## BaAgBiS3 (space group P21/m)
PET-OMAD-S+D3(BJ) (machine-learned potential) results
cell volume per atom: 24.1 Å³ per atom